| compound | space group | functional | result |
|---|---|---|---|
| La2GeI2 | P-3m1, no. 164 | r2SCAN+rVV10 | electric field gradient Vzz at La -0.008 ×10²¹ V/m²; La quadrupolar asymmetry parameter ηQ 0.00; La quadrupolar coupling constant CQ (absolute value) 0.041 MHz; highest nuclear quadrupole resonance frequency of lanthanum 0.009 MHz; electric field gradient Vzz at Ge 0.31 ×10²¹ V/m²; Ge quadrupolar asymmetry parameter ηQ 0.00 |
| Ti3TeI4Br3 | P3m1, no. 156 | r2SCAN+U+rVV10 | electric field gradient Vzz at Ti 8.02 ×10²¹ V/m²; Ti quadrupolar asymmetry parameter ηQ 0.08; Ti quadrupolar coupling constant CQ (absolute value) 47.9 MHz; highest nuclear quadrupole resonance frequency of titanium 10.3 MHz; electric field gradient Vzz at Te 4.48 ×10²¹ V/m²; Te quadrupolar asymmetry parameter ηQ 0.05 |
| Cs3Al2P3 | P21/m | r2SCAN+rVV10 | electric field gradient Vzz at Al -2.09 ×10²¹ V/m²; Al quadrupolar asymmetry parameter ηQ 0.75; Al quadrupolar coupling constant CQ (absolute value) 7.42 MHz; highest nuclear quadrupole resonance frequency of aluminum 2.05 MHz |
| CaNb(PO4)2 | C2/m | r2SCAN | electric field gradient Vzz at Ca -3.77 ×10²¹ V/m²; Ca quadrupolar asymmetry parameter ηQ 0.88; Ca quadrupolar coupling constant CQ (absolute value) 3.72 MHz; highest nuclear quadrupole resonance frequency of calcium 0.730 MHz; electric field gradient Vzz at Nb -10.1 ×10²¹ V/m²; Nb quadrupolar asymmetry parameter ηQ 0.41 |
| RbBaPTe4 | P21/m, no. 11 | r2SCAN+rVV10 | electric field gradient Vzz at Rb -2.49 ×10²¹ V/m²; Rb quadrupolar asymmetry parameter ηQ 0.49; Rb quadrupolar coupling constant CQ (absolute value) 8.04 MHz; highest nuclear quadrupole resonance frequency of rubidium 4.18 MHz; electric field gradient Vzz at Ba -6.50 ×10²¹ V/m²; Ba quadrupolar asymmetry parameter ηQ 0.04 |
| LaIrSn3 | Pmn21, no. 31 | r2SCAN | electric field gradient Vzz at La -11.9 ×10²¹ V/m²; La quadrupolar asymmetry parameter ηQ 0.17; La quadrupolar coupling constant CQ (absolute value) 59.4 MHz; highest nuclear quadrupole resonance frequency of lanthanum 12.7 MHz |
| NH4V(HPO3)2 | Cmc21, no. 36 | r2SCAN+U+rVV10 | electric field gradient Vzz at N 0.72 ×10²¹ V/m²; N quadrupolar asymmetry parameter ηQ 0.92; N quadrupolar coupling constant CQ (absolute value) 0.356 MHz; highest nuclear quadrupole resonance frequency of nitrogen 0.349 MHz; electric field gradient Vzz at V -7.24 ×10²¹ V/m²; V quadrupolar asymmetry parameter ηQ 0.62 |
| Ca2NiRuSi2 | P-4m2, no. 115 | r2SCAN | electric field gradient Vzz at Si -1.37 ×10²¹ V/m²; Si quadrupolar asymmetry parameter ηQ 0.63 |
| NbWMn4 | F-43m, no. 216 | r2SCAN | electric field gradient Vzz at Nb -1.15 ×10²¹ V/m²; Nb quadrupolar asymmetry parameter ηQ 0.29; Nb quadrupolar coupling constant CQ (absolute value) 8.90 MHz; highest nuclear quadrupole resonance frequency of niobium 1.47 MHz; electric field gradient Vzz at W 5.04 ×10²¹ V/m²; W quadrupolar asymmetry parameter ηQ 0.33 |
| Ba3YIn2O6 | P-3m1, no. 164 | r2SCAN | electric field gradient Vzz at O 3.46 ×10²¹ V/m²; O quadrupolar asymmetry parameter ηQ 0.50; O quadrupolar coupling constant CQ (absolute value) 2.14 MHz; highest nuclear quadrupole resonance frequency of oxygen 0.614 MHz |
| C24H12B2N4S4 | P-1, no. 2 | r2SCAN+rVV10 | electric field gradient Vzz at B 2.69 ×10²¹ V/m²; B quadrupolar asymmetry parameter ηQ 0.83; B quadrupolar coupling constant CQ (absolute value) 2.64 MHz; highest nuclear quadrupole resonance frequency of boron 1.46 MHz |
| Cs2PtH6 | Fm-3m, no. 225 | r2SCAN | electric field gradient Vzz at Cs 0.00 ×10²¹ V/m²; electric field gradient Vzz at Pt 0.00 ×10²¹ V/m²; electric field gradient Vzz at H 1.30 ×10²¹ V/m²; H quadrupolar asymmetry parameter ηQ 0.00; H quadrupolar coupling constant CQ (absolute value) 0.090 MHz; highest nuclear quadrupole resonance frequency of hydrogen 0.067 MHz |
| Ti10Nb4Ga | C2/m, no. 12 | r2SCAN | electric field gradient Vzz at Ga 0.39 ×10²¹ V/m²; Ga quadrupolar asymmetry parameter ηQ 0.40; Ga quadrupolar coupling constant CQ (absolute value) 1.62 MHz; highest nuclear quadrupole resonance frequency of gallium 0.829 MHz |
| AgMn3Cr8S16 | R3m, no. 160 | r2SCAN | electric field gradient Vzz at Ag -0.29 ×10²¹ V/m²; Ag quadrupolar asymmetry parameter ηQ 0.00 |
| Cs2ReIBr5 | I4mm | r2SCAN+rVV10 | electric field gradient Vzz at Cs -1.11 ×10²¹ V/m²; Cs quadrupolar asymmetry parameter ηQ 0.26; Cs quadrupolar coupling constant CQ (absolute value) 0.092 MHz; highest nuclear quadrupole resonance frequency of cesium 0.020 MHz; electric field gradient Vzz at Re 1.16 ×10²¹ V/m²; Re quadrupolar asymmetry parameter ηQ 0.00 |
| ScCoIr2Ga4 | R-3m, no. 166 | r2SCAN | electric field gradient Vzz at Sc -0.43 ×10²¹ V/m²; Sc quadrupolar asymmetry parameter ηQ 0.36; Sc quadrupolar coupling constant CQ (absolute value) 2.29 MHz; highest nuclear quadrupole resonance frequency of scandium 0.485 MHz; electric field gradient Vzz at Co 0.65 ×10²¹ V/m²; Co quadrupolar asymmetry parameter ηQ 0.29 |
| ferric vanadate | Imma, no. 74 | r2SCAN+U | electric field gradient Vzz at Fe 4.02 ×10²¹ V/m²; Fe quadrupolar asymmetry parameter ηQ 0.86; electric field gradient Vzz at V -8.01 ×10²¹ V/m²; V quadrupolar asymmetry parameter ηQ 0.53; V quadrupolar coupling constant CQ (absolute value) 10.1 MHz; highest nuclear quadrupole resonance frequency of vanadium 2.10 MHz |
| Li2BaPtCl8 | P-1, no. 2 | r2SCAN+rVV10 | electric field gradient Vzz at Li 0.122 ×10²¹ V/m²; Li quadrupolar asymmetry parameter ηQ 0.56; Li quadrupolar coupling constant CQ (absolute value) 0.118 MHz; highest nuclear quadrupole resonance frequency of lithium 0.062 MHz; electric field gradient Vzz at Ba -12.6 ×10²¹ V/m²; Ba quadrupolar asymmetry parameter ηQ 0.31 |
| ordered HgSe0.5S0.5 | I-42d, no. 122 | r2SCAN+rVV10 | electric field gradient Vzz at Se -1.35 ×10²¹ V/m²; Se quadrupolar asymmetry parameter ηQ 0.00; electric field gradient Vzz at S 0.59 ×10²¹ V/m²; S quadrupolar asymmetry parameter ηQ 0.00; S quadrupolar coupling constant CQ (absolute value) 0.987 MHz; highest nuclear quadrupole resonance frequency of sulfur 0.493 MHz |
| Sr2ZnPtO6 | I4/m | r2SCAN | electric field gradient Vzz at Sr -4.54 ×10²¹ V/m²; Sr quadrupolar asymmetry parameter ηQ 0.00; Sr quadrupolar coupling constant CQ (absolute value) 33.5 MHz; highest nuclear quadrupole resonance frequency of strontium 5.58 MHz; electric field gradient Vzz at Zn 2.17 ×10²¹ V/m²; Zn quadrupolar asymmetry parameter ηQ 0.00 |
| ZrIn2Al | P4/mmm | r2SCAN | electric field gradient Vzz at Zr 2.22 ×10²¹ V/m²; Zr quadrupolar asymmetry parameter ηQ 0.00; Zr quadrupolar coupling constant CQ (absolute value) 9.44 MHz; highest nuclear quadrupole resonance frequency of zirconium 2.83 MHz; electric field gradient Vzz at In 9.49 ×10²¹ V/m²; In quadrupolar asymmetry parameter ηQ 0.18 |
| Ca2Ni | Cmcm | r2SCAN | electric field gradient Vzz at Ni 1.04 ×10²¹ V/m²; Ni quadrupolar asymmetry parameter ηQ 0.46; Ni quadrupolar coupling constant CQ (absolute value) 4.08 MHz; highest nuclear quadrupole resonance frequency of nickel 2.11 MHz |
| ZrFeZn4 | F-43m, no. 216 | r2SCAN | electric field gradient Vzz at Zr -0.47 ×10²¹ V/m²; Zr quadrupolar asymmetry parameter ηQ 0.00; Zr quadrupolar coupling constant CQ (absolute value) 2.02 MHz; highest nuclear quadrupole resonance frequency of zirconium 0.606 MHz; electric field gradient Vzz at Fe -0.18 ×10²¹ V/m²; Fe quadrupolar asymmetry parameter ηQ 0.00 |
| MgFe6Al6 | Immm | r2SCAN | electric field gradient Vzz at Mg -0.38 ×10²¹ V/m²; Mg quadrupolar asymmetry parameter ηQ 0.99; Mg quadrupolar coupling constant CQ (absolute value) 1.81 MHz; highest nuclear quadrupole resonance frequency of magnesium 0.481 MHz |